Calculated properties

Calculations on the C_i–As_C pair in cubic diamond (C) (charge +2, spin 1/2, about Cs symmetry, nucleus: C with 3 C at 1.52 to 1.53 Å and 1 As at 1.81 Å, 4.11 Å from the atom with the most spin) with DD-PBE0 on HSE06 geometries yield a ¹³C Fermi contact term a of 20.2 MHz, a b(¹³C) (where A∥ = a + 2b) of 4.80 MHz and a local spin population from Voronoi analysis of 0.037 electrons.